First-principles data

rhombohedral In₄NSb₃ (R3m) by DFT (r2SCAN) => density of states within about 0.2 eV of the Fermi energy 0.158 states/eV per atom
orthorhombic Nb₂VNi (Ama2), +1.6% [010] uniaxial strain by HSEsol+SOC => density of states within about 0.2 eV of the Fermi energy 0.702 states/eV per atom
tetragonal GdCoPb₅ (P4/mmm), +2% equibiaxial strain in (001), other strain components zero by DFT-PBEsol => density of states within about 0.2 eV of the Fermi energy 0.704 states/eV per atom, maximum spin magnetic moment on a single atom 6.925 μ_B, E(ε) − E(0) 7.862 meV atom⁻¹, average in-plane normal stress (+ tensile, − compressive) 2.410 GPa
trigonal Ga₃AlN₂As₂ (P3m1) by DFT-PBEsol => density of states within about 0.2 eV of the Fermi energy 0.073 states/eV per atom
Heusler MnCo2Si (Fm-3m) by hybrid DFT (HSE06) => density of states within about 0.2 eV of the Fermi energy 0.204 states/eV per atom, spin polarisation near the Fermi level 66.04 %, maximum spin magnetic moment on a single atom 3.435 μ_B; vs experiment: ordered moment 3.57 μB (Heusler, for Mn)
rhombohedral BaLi₂Ga (R3̄m) by hybrid DFT (HSE06) => density of states within about 0.2 eV of the Fermi energy 0.571 states/eV per atom, mean magnitude of the group velocity on the Fermi surface 4.774 10⁵ m/s
tetragonal SbSO (I4/mmm), pressure: 2 GPa by MGGAC => density of states within about 0.2 eV of the Fermi energy 0.059 states/eV per atom
monoclinic AsAl₃N₃Sb (Cm), fixed InAl₃N₃Sb cell by AM05 => density of states within about 0.2 eV of the Fermi energy 0.115 states/eV per atom
tetragonal NbW₂Re₄ (I4mm) by DFT-PBEsol => density of states within about 0.2 eV of the Fermi energy 0.838 states/eV per atom
monoclinic Ir₂Ni₂Ge₃Si (Pm) by DFT (r2SCAN) => density of states within about 0.2 eV of the Fermi energy 0.233 states/eV per atom
trigonal PtIrNi (P3m1) by vdW-DF-C09 => density of states within about 0.2 eV of the Fermi energy 1.789 states/eV per atom, spin polarisation near the Fermi level -7.07 %, maximum spin magnetic moment on a single atom 0.552 μ_B
Sc2AsSe (Pmmn) by vdW-DF3-opt1 => density of states within about 0.2 eV of the Fermi energy 0.405 states/eV per atom
YSn2 (Cmcm), -1.2% biaxial strain in the (001) plane by DFT (LDA) => density of states within about 0.2 eV of the Fermi energy 0.417 states/eV per atom, E(ε) − E(0) 2.807 meV atom⁻¹, average in-plane normal stress (+ tensile, − compressive) -1.498 GPa
Ba2Ni2Al (Immm) by DFT (LDA) => density of states within about 0.2 eV of the Fermi energy 0.833 states/eV per atom
tetragonal TmMn₂Sn₂ (I4/mmm), fixed TmMn₂Ge₂ cell by DFT (r2SCAN) => density of states within about 0.2 eV of the Fermi energy 0.996 states/eV per atom, spin polarisation near the Fermi level -48.29 %, maximum spin magnetic moment on a single atom 3.462 μ_B
tetragonal scandium dioxide (P4₂/mnm) by hybrid DFT (HSE06) => density of states within about 0.2 eV of the Fermi energy 0.827 states/eV per atom, relative energy vs. the C2/m polymorph 649.7 meV atom⁻¹
trigonal V₂W₇ (P3̄m1) by DFT (r2SCAN) => density of states within about 0.2 eV of the Fermi energy 0.369 states/eV per atom
trigonal Nb₂TiWC₄ (P3m1) by DFT (LDA) => density of states within about 0.2 eV of the Fermi energy 0.546 states/eV per atom
SrCaPt4Sb4 (P4mm), +4.5% biaxial strain in the (001) plane by DFT (r2SCAN) (remark: doubtful) => density of states within about 0.2 eV of the Fermi energy 0.504 states/eV per atom, E(ε) − E(0) 22.81 meV atom⁻¹
Sc4RuAg3 (P4/mmm) by DFT (LDA) => density of states within about 0.2 eV of the Fermi energy 0.807 states/eV per atom
CaFeSn (P4/nmm) by MS-PBEl => density of states within about 0.2 eV of the Fermi energy 0.836 states/eV per atom, spin polarisation near the Fermi level -36.60 %, maximum spin magnetic moment on a single atom 2.710 μ_B
TaVCo4Mo2 (P-4m2) by DFT-PBEsol => density of states within about 0.2 eV of the Fermi energy 1.220 states/eV per atom
NiAu2Sn4 (R-3m) by hybrid DFT (HSE06) => density of states within about 0.2 eV of the Fermi energy 0.358 states/eV per atom
tetragonal Ta₅MoSi₂ (P4̄m2) by DFT (r2SCAN) => density of states within about 0.2 eV of the Fermi energy 0.835 states/eV per atom
tetragonal ScZrN₂ (P4/mmm) by hybrid DFT (HSE06) => density of states within about 0.2 eV of the Fermi energy 0.175 states/eV per atom, mean magnitude of the group velocity on the Fermi surface 10.80 10⁵ m/s
tetragonal Ta₃Mn₂Ag (P4/mmm) by vdW-DF2 => density of states within about 0.2 eV of the Fermi energy 0.672 states/eV per atom
hexagonal CeRhIn (P6̄2m), biaxial ε∥ = -0.75%, (0001) plane by DFT (r2SCAN) => density of states within about 0.2 eV of the Fermi energy 1.353 states/eV per atom, E(ε) − E(0) 1.132 meV atom⁻¹, average in-plane normal stress (+ tensile, − compressive) -0.774 GPa
Ta4CoAl3 (Cm) by DFT (r2SCAN) => density of states within about 0.2 eV of the Fermi energy 0.493 states/eV per atom, spin polarisation near the Fermi level -7.45 %, maximum spin magnetic moment on a single atom 1.914 μ_B
monoclinic TiVN₂ (C2/m) by DFT (r2SCAN) => density of states within about 0.2 eV of the Fermi energy 0.325 states/eV per atom
monoclinic In₂Ga₂Bi₂AsSb (C2) by mTASK => density of states within about 0.2 eV of the Fermi energy 0.015 states/eV per atom
rhombohedral Sr₃BiO₆ (R3̄), +0.5% [0001] uniaxial strain by DFT (r2SCAN) (remark: doubtful: the average over energy may be far from the value at the Fermi level itself, and can even change the other way) => density of states within about 0.2 eV of the Fermi energy 1.187 states/eV per atom
cubic Ni₂CuZn (Fm3̄m) by DFT-PBEsol => density of states within about 0.2 eV of the Fermi energy 0.285 states/eV per atom, mean magnitude of the group velocity on the Fermi surface 5.931 10⁵ m/s